Calculated properties

According to r2SCAN, Ca3Au7Ga4 (space group C2/m) has an interband ε2 at 0.5 eV of 108, an interband ε2 at 0.75 eV of 60, an interband ε2 at 1 eV of 37, an interband ε2 at 1.25 eV of 26, an interband ε2 at 1.5 eV of 24 and an interband ε2 at 2 eV of 16.
According to r2SCAN, MoTaTi₂ (space group F4̄3m) has an interband ε2 at 3 eV of 17 and an interband ε2 at 5 eV of 15.
According to r2SCAN, SnRu₂Sc (space group Fm3̄m) has an interband ε2 at 3 eV of 14 and an interband ε2 at 5 eV of 11.
At the r2SCAN level, Ni3Pd3Ge2Si (space group P-62m) shows an interband ε2 at 3 eV of 14 and an interband ε2 at 5 eV of 7.9.
At the r2SCAN level, Sc2VAuN (space group P4/mmm) shows an interband ε2 at 3 eV of 9.1 and an interband ε2 at 5 eV of 8.2.
At the r2SCAN level, AlZnCu₅ (space group Cmcm) shows an interband ε2 at 3 eV of 9.0 and an interband ε2 at 5 eV of 6.1.
According to r2SCAN, AlCu₆ (space group R3̄) has an interband ε2 at 3 eV of 5.8 and an interband ε2 at 5 eV of 7.3.
According to r²SCAN+rVV10, AlY₅Te₄ (space group I4/m) has an interband ε2 at 3 eV of 5.5 and an interband ε2 at 5 eV of 7.4.
At the r2SCAN level, Zn₈Ni (space group I4/mmm) shows an interband ε2 at 3 eV of 17 and an interband ε2 at 5 eV of 3.9.
At the r2SCAN level, Al₃CoSc (space group Pnma) shows an interband ε2 at 0.5 eV of 65, an interband ε2 at 0.75 eV of 57, an interband ε2 at 1 eV of 37, an interband ε2 at 1.25 eV of 26, an interband ε2 at 1.5 eV of 15 and an interband ε2 at 2 eV of 15.
At the r2SCAN level, PdCa₂ (space group I4/mcm) shows an interband ε2 at 3 eV of 4.3 and an interband ε2 at 5 eV of 3.6.
At the r2SCAN level, IrNiScY (space group F4̄3m) shows an interband ε2 at 3 eV of 9.7 and an interband ε2 at 5 eV of 10.